DFT results

| compound | space group | case | method | remark | result |
|---|---|---|---|---|---|
| low-density non-crystalline InGaZnO₄ (mass density 4.75 g/cm³) | - | Zn atom (bonded to 4 O; 3.86 Å from the defect) at an O vacancy (charge 0; the missing O was bonded to 1 In and 1 Ga; nearest metals In at 1.6 Å, Ga at 1.6 Å, In at 3.2 Å, Zn at 3.6 Å and Ga at 3.8 Å) | DFT (r2SCAN) | not checked against measurements; a learned potential made the glass; with the core hole its sign may differ | initial-state Zn 1s core-level binding energy shift relative to the Zn average in the defect-free film -0.23 eV; initial-state chemical shift of the Zn 1s XPS binding energy from the same atom's defect-free value 0.03 eV |
| Si(100)-(2×1) with two H per dimer, one on each dimer atom | - | reaction Si-H* + MoO2Cl2 → Si-MoO2Cl* + HCl (with one of its O inserted into a bond of the surface), 1.18 nm² cell | optB88-vdW//r2SCAN+rVV10 | r2SCAN+rVV10 missed its lab check on barriers; a spin crossing wasn't calculated; a structure isn't fully relaxed; other bonds change too; the saddle may be that of another motion | apparent activation energy relative to the separated reactants 0.57 eV; largest barrier from any local minimum along the path 1.21 eV |
| a-Si₃N₄ surface bearing 4.3 NH₂ groups and 4.3 NH groups per nm² | - | MoCl5 adsorbed on a full inhibitor layer of benzotriazole (bound by benzotriazole + NH2* → C6H4N3* + NH3; 3.4 per nm²), 1.16 nm² cell | rev-vdW-DF2//r2SCAN+rVV10 | not checked against measurements; one patch of a glass that a learned potential made; the slab has a lower form | molecular ΔE_ads (negative for binding) -0.65 eV |
| ZrB₂ (zirconium diboride) | P6/mmm | Ni impurity, rich limits set by the pure elements or spontaneous vacancies, ignoring other compounds | DFT (r2SCAN) | not checked against measurements; may not be converged with the cell's size; this route is in doubt | Q_int (equilibrium, Zr-rich, from the most stable site) 7.04 eV; Q_int (equilibrium, B-rich, from the most stable site) 5.97 eV |
| gas-phase dissociation Nb(OEt)5⁻ → Nb(OEt)4 + OEt⁻ | - | - | ωB97M-V//ωB97X-D3(BJ) | not checked against measurements | fragmentation energy at 0 K 2.95 eV |
| a C dangling bond (backed by three Si) near the interface of SiO2 on the polar faces of 4H-SiC (model 2) | - | 0.8 Å into the 4H-SiC from interface 2, the C face, (000-1), of 4H-SiC against SiO2, total charge 0, reaction: C• + H2 → C-H + H | hybrid DFT (HSE06) | one path at one site in one model; this method missed its lab check | initial-state energy relative to the isolated neutral dangling bond and gas-phase H₂ 0.15 eV; transition-state energy, ETS, with the bare neutral dangling bond and H₂ in the gas phase as the energy zero 0.55 eV; FS energy referenced to the separated reactants, neutral dangling bond and gas-phase H₂ 0.12 eV; reaction energy referenced to isolated reactants, with the products fully separated 0.03 eV |
| AlN(0001) with a mixed termination of 75% Al–NH₂ and 25% Al–NH₃, after Br replaces 1.0 × 10¹⁴ NH₂ per cm² | - | reaction NH2(surface) + HBr(g) → Br(surface) + NH3(g), 1.00 nm² cell | RPBE//r2SCAN+rVV10 | not checked against measurements; the polar slab has an unscreened field | mean ΔE_rxn from zero up to this coverage -0.78 eV |
| gaseous Mo(PhEt)(CO)3 | - | PhEt: ethylbenzene | PBE0-D3(BJ) | - | dipole moment of the molecule, μ 6.27 D; HOMO level -6.01 eV; calculated HOMO-LUMO energy gap 4.64 eV; E_ZPVE 484.1 kJ mol⁻¹; standard-state entropy at 298 K 511 J/(mol K); harmonic IR peak position of the most intense band 2023 1/cm |
| monoclinic hafnia | - | Hf vacancy defect complexed with a Si-on-Hf substitution, in its lowest form at each charge | DFT (r2SCAN) | not checked against measurements | Ω_rel for q = -3 with EF at the valence-band maximum 8.4 Å³; V_rel (q = -3, EF = CBM) 5.8 Å³ |
| methylated a-SiO₂ (SiOCH model, 2.8 Si-CH₃/nm², 1.4 OH/nm²) after the reaction O-H* + MoF₆ → O-MoF₅* + HF | - | reaction MoF5* + H2 → MoHF4* + HF, 1.45 nm² cell, gas at 10 Pa | transition-state theory on r2SCAN+rVV10 | not checked against measurements; one patch of a glass that a learned potential made; the slab may have a lower form | lg(k_des/s⁻¹) for gaseous product desorption, T = 250 °C 10.9; log10 of the reaction probability per impingement at T = 250 °C -17.8 |
| first transition state in the aqueous cleavage of the Ge-Ge bond of Ge(GeH3)(OH)2-GeH3 (a cluster model of germanium) by HF | - | 3 further explicit waters, etchant at 1 mol/L, associative path; at this point: Ge-F forms and 2 H transfers | ωB97M-V/SMD//B3LYP-D4 | - | Ge–Ge(leaving group) Wiberg bond index 0.94; q_IAO(central Ge) 0.93 e; IAO-derived partial atomic charge on the Ge being displaced 0.27 e; Wiberg index for the partially formed Ge-F bond 0.11 |
| the reaction PO* → O* + P* on Al/Rh-terminated RhAl(110) | - | - | harmonic transition-state theory on RPBE//rev-vdW-DF2 | - | log10 of the forward rate coefficient in s⁻¹ at 200 °C 5.5; log10 of the forward rate coefficient in s⁻¹ at 300 °C 6.8; log10 of the forward rate coefficient in s⁻¹ at 400 °C 7.7; log10 of the site-normalized backward rate constant in s⁻¹ at unit coverages, 300 °C 7.6 |
| amorphous In-Ga oxide (In:Ga = 1:2) | - | Ga atom (bonded to 5 O; 2.41 Å from the defect) at interstitial H (charge -1; as a hydroxyl; nearest metals Ga at 2.4 Å, In at 2.5 Å, In at 2.8 Å, Ga at 2.9 Å and Ga at 3.0 Å) | DFT (r2SCAN) | not checked against measurements; a learned potential made the glass; it may ionize in a larger cell; metals trap two of the electrons, and in HSE06 such forms are almost never as stable as charge +1; without the cell's charged background, about 0.2 eV higher per unit of positive charge; with the core hole its sign may differ | initial-state Ga 1s core-level binding energy shift relative to the Ga average in the defect-free film 0.09 eV; initial-state chemical shift of the Ga 1s XPS binding energy from the same atom's defect-free value -0.02 eV |
| rutile tin dioxide | - | tin–oxygen divacancy, charge -1, spin 1/2, about C1 symmetry, nucleus: Sn with 6 O at 1.97 to 2.10 Å, 5.04 Å from the atom with the most spin | DD-PBE0 on HSE06 geometries | - | integrated spin magnetization in the atom's Voronoi volume 0.000 electrons |
| CH3Cl adsorbed on Si-terminated C54-TiSi2(111) | - | - | detailed balance with unit sticking on r2SCAN+rVV10//rev-vdW-DF2 | the same calculation in rev-vdW-DF2 missed its lab check on binding energies | log10(k_des/s⁻¹) at 200 °C 12.1; log10(k_des/s⁻¹) at 300 °C 12.5; log10(k_des/s⁻¹) at 400 °C 12.8 |
| CHC adlayer on Si-terminated NbSi₂(101̄2) | - | 1.53 nm² cell | rev-vdW-DF2 | the surface itself rearranges; at best metastable in rev-vdW-DF2; lies above a mixture of thinner and denser layers in rev-vdW-DF2 | Φ at 11.7 adsorbates per nm² 3.70 eV; adsorbate Bader charge, averaged over the adlayer, at 11.7 adsorbates/nm² -1.74 e |
| Ba-doped m-Hf₀.₅Zr₀.₅O₂ (P21/c), 3.12 cat% Ba, with 1.56% compensating O vacancies | - | clamped to the polar phase's (111) plane at +2% biaxial strain, in its own lowest orientation, one quasi-random Zr16Hf15BaO63 cell | DFT (LDA) | not checked against measurements | mean static k value at fixed strain 19.7; clamped static out-of-plane κ for a long axis about 55° and a 2-fold axis about 55° to the film normal, the normal lying in the obtuse angle 20.7; mean high-frequency relative permittivity 5.29; lowest eigenvalue of the clamped static dielectric tensor 16.8; middle principal static relative permittivity at fixed strain 20.9; highest principal static relative permittivity at constant strain 21.5 |
| the gas-phase reaction AlMeCl2(thf) → AlMeCl2 + THF | - | thf: tetrahydrofuran | a collision-limit estimate on PBE0-D3(BJ) | not checked against measurements | log10 of an upper bound on the high-pressure rate constant in s⁻¹ at 200 °C 4.7; log10 of an upper bound on the high-pressure rate constant in s⁻¹ at 300 °C 7.1; log10 of an upper bound on the high-pressure rate constant in s⁻¹ at 400 °C 8.8 |
| amorphous SiCN:H with a hydrogen content of 39 at.% (simulation cell Si₃₆N₂₂C₂₈H₅₄) | - | reaction Si-C + H2 → Si-H + H-C of one molecule with one Si-C bond, at one 1.85 Å bond picked as typical, with the attacked Si bonded to 1 H, 1 N and 2 C, and the leaving C to 1 H and 3 Si at angles of 106°, 110° and 116° to the bond | r2SCAN+rVV10 | the glass is a bond-switching model | zero-point contribution to the precursor-state energy (referenced to the gas-phase molecule and pristine glass) 0.06 eV; zero-point vibrational energy correction to the reaction energy (isolated molecule and bare glass as reactants) 0.26 eV |
| unimolecular gas-phase decomposition of AgCl(PH₃) to AgCl + PH₃ | - | - | ωB97M-V//ωB97X-D3(BJ) | not checked against measurements | BDE(0 K) 1.23 eV |
| amorphous In-Ga-Zn-O (In:Ga:Zn = 1:3:6) | - | O atom (bonded to 2 Ga and 2 Zn at 1.85 to 2.43 Å), defect-free, quenched sample 4 | DFT (r2SCAN) | such values missed their lab check; a learned potential made the glass | ¹⁷O quadrupolar coupling constant C_Q 3.53 MHz; electric field gradient asymmetry parameter 0.77 |
| Si(CH₃)₄ + AlCl₃ → SiCl(CH₃)₃ + Al(CH₃)Cl₂ (gas-phase ligand exchange) | - | - | r2SCAN-D4//ωB97X-D3(BJ) | not checked against measurements | enthalpy change of the reaction at 298 K 25.6 kJ mol⁻¹ |
| cubic indium phosphide | F4̄3m | N at an interstitial site | hybrid DFT (HSE06) | - | r_min(N–P), charge state q = +1 1.69 Å; r_min(N–P), charge state q = 0 1.61 Å |
| RuCl₂(CO)₃* ⟶ RuCl₂(CO)₂* + CO* dissociation on the mixed Ru/Si-terminated (110) facet of RuSi (CsCl type) | - | - | r2SCAN+rVV10//rev-vdW-DF2 | this method puts whole depositions too far uphill | reaction energy for separately adsorbed reactants and products -0.89 eV |
| B1 magnesium oxide | - | Li-on-Mg substitution, charge -1, no free-carrier scattering, 1e20 defects/cm³ | r2SCAN + T-matrix and Boltzmann transport | this method missed its lab check on dopants that give free carriers; the defect's scattering is probably a little low | κL (300 K, boundary MFP 20 nm) 18.2 W m⁻¹ K⁻¹; κL (300 K, boundary MFP 100 nm) 29.8 W m⁻¹ K⁻¹; κL (300 K, boundary MFP 1000 nm) 40.6 W m⁻¹ K⁻¹ |
| free-standing (110) slab of monoclinic (P21/c) ZrO₂ with 8 cation layers | - | 2×1 cell, bare | r2SCAN on r2SCAN+rVV10 geometries | not checked against measurements | specific surface energy (mean of both faces) 1.49 J/m2; energy above the bulk monoclinic (P21/c) polymorph 448.4 meV per cation; absolute electrostatic potential energy difference between the vacuum regions on either side of the slab 0.00 eV |
| polar o-phase (Pca21) HfO₂ (001) film with 6 layers of metal ions and vacuum on both sides | - | polar axis c, 1×2 cell, with 2 × (OH⁻ added on the positive face and H⁺ added on the negative face), doped with 1 Ti for Hf per 52 Å² cell, dopants in the outermost cation layer at the polarization's positive face | PBEsol on r2SCAN+rVV10 geometries | not checked against measurements | ΔE_sol (host + rutile TiO₂ → doped host + monoclinic HfO₂) -0.734 eV per Ti |
| reaction Ti(N(CH3)2)2* + H* → Ti(N(CH3)2)* + HN(CH3)2* on Al-terminated Al3Ti(110) | - | - | harmonic transition-state theory on RPBE//rev-vdW-DF2 | the saddle is only one stage's, and another may be higher; DFT didn't follow the whole path | log10 of the forward rate constant in s⁻¹ at 200 °C, per site at unit coverages 0.9; log10 of the forward rate constant in s⁻¹ at 300 °C, per site at unit coverages 3.2; log10 of the forward rate constant in s⁻¹ at 400 °C, per site at unit coverages 4.8 |
| protolytic elimination of HCl from SnCl₄ + HI to form SnCl₃I in the gas phase | - | - | transition-state theory with Eckart tunneling on ωB97M-V//ωB97X-D3(BJ) | this method missed its lab check on rates | decadic logarithm of the fraction of reactive collisions in the infinite-pressure limit at 100 °C -14.7; decadic logarithm of the fraction of reactive collisions in the infinite-pressure limit at 200 °C -12.3; decadic logarithm of the fraction of reactive collisions in the infinite-pressure limit at 300 °C -10.7; decadic logarithm of the fraction of reactive collisions in the infinite-pressure limit at 400 °C -9.6 |
| gas-phase reaction MoBr5 + NH3 → MoBr4(NH2) + HBr | - | - | transition-state theory on PBE0-D3(BJ) | not checked against measurements; the barrier from the reactants' complex may be much higher | log10 of the rate per molecule in s⁻¹ at a co-reactant partial pressure of 100 Pa and 200 °C -1.1; log10 of the rate per molecule in s⁻¹ at a co-reactant partial pressure of 100 Pa and 300 °C -0.6; log10 of the rate per molecule in s⁻¹ at a co-reactant partial pressure of 100 Pa and 400 °C -0.2 |
| gaseous WF5(OtBu) | - | name: (tert-butoxo)pentafluorotungsten | B2GP-PLYP-D3(BJ)//ωB97X-D3(BJ) | not checked against measurements; the ion is at best metastable | adiabatic ionization potential 10.53 eV |
| Rh(CH₂CHCH₂)(CO)₂ + AlCl₃ → RhCl(CO)₂ + Al(CH₂CHCH₂)Cl₂ (gas-phase ligand exchange) | - | - | transition-state theory with Eckart tunneling on PW6B95-D3(BJ)//ωB97X-D3(BJ) | not checked against measurements; in ωB97M-V at 300 °C it's limited by the products' separation, so only an upper bound; overstated, as the saddle lies below the reactants | decadic logarithm of the reaction rate constant in cm³ per molecule per second at 100 °C in the high-pressure limit -30.3; decadic logarithm of the reaction rate constant in cm³ per molecule per second at 200 °C in the high-pressure limit -25.5; decadic logarithm of the reaction rate constant in cm³ per molecule per second at 300 °C in the high-pressure limit -22.4; decadic logarithm of the reaction rate constant in cm³ per molecule per second at 400 °C in the high-pressure limit -20.2 |